Within r²SCAN with spin–orbit coupling, CrPd₁₄Ge [P4/mmm] is found to have a m_orb(Cr) for M ∥ c of 0.028 μ_B and an orbital moment of Cr for a-axis magnetisation of 0.033 μ_B.
Within r²SCAN with spin–orbit coupling, K₃ZnMn₂F₉ [P-3m1] is found to have a m_orb(Mn) for M ∥ c of 0.002 μ_B and an orbital moment of Mn for a-axis magnetisation of 0.002 μ_B.
Within r²SCAN with spin–orbit coupling, TiCo₂Pd [P4/mmm] is found to have a m_orb(Ti) for M ∥ c of -0.002 μ_B and an orbital moment of Pd for a-axis magnetisation of 0.002 μ_B.
Mg2MnTaO6 [P1] was studied in r²SCAN with spin–orbit coupling, where its orbital moment of Mn with magnetisation in the [1 0.42 −0.28] direction equals -0.005 μ_B and its orbital moment of Ta with magnetisation in the [1 0.42 −0.28] direction equals -0.004 μ_B.
Ti₃CoAl₃Si₂ [P-62m] was studied in r²SCAN with spin–orbit coupling, where its m_orb(Co) for M ∥ c equals 0.020 μ_B.
Within r²SCAN with spin–orbit coupling, CaMn2I6 [P-31m] is found to have a m_orb(Mn) for M ∥ c of 0.026 μ_B, a m_orb(I) for M ∥ c of 0.003 μ_B, an orbital moment μ_L of Mn with magnetisation parallel to [1 −1 0] of 0.026 μ_B and an orbital moment μ_L of I with magnetisation parallel to [1 −1 0] of 0.004 μ_B.
Cs₂NiIrO₆ [P-3m1] was studied in r²SCAN with spin–orbit coupling, where its m_orb(Ir) for M ∥ c equals 0.039 μ_B, its m_orb(O) for M ∥ c equals 0.017 μ_B, its orbital moment of Ir for a-axis magnetisation equals -0.024 μ_B and its orbital moment of O for a-axis magnetisation equals 0.010 μ_B.
MgFeInO₄ [Imma] was studied in r²SCAN with spin–orbit coupling, where its Fe orbital magnetic moment (spin quantization axis along b) equals 0.015 μ_B and its m_orb(Fe) for M ∥ c equals 0.016 μ_B.